DFT results

At the r²SCANh level, SrTi2Nb2O6 (No. 123) shows a crystal density of 5.80 g/cm³ and an energy above the lowest-energy combination of other phases of 40 meV per atom.

According to r2SCAN, HfTaRe (No. 74) has a crystal density of 16.39 g/cm³, an energy above the lowest-energy combination of other phases of -40 meV per atom, an E_coh of 7.68 eV per atom and a density of states at the Fermi level of 0.39 per eV per atom.

At the r²SCAN+rVV10 level, CuSbP2Se6 (No. 148) shows a crystal density of 4.82 g/cm³, an energy above the lowest-energy combination of other phases of 10 meV per atom and an E_coh of 3.19 eV per atom.

According to r²SCAN+rVV10, orthorhombic perovskite TbRhO3 has a crystal density of 9.07 g/cm³ and an energy above the lowest-energy combination of other phases of -68 meV per atom.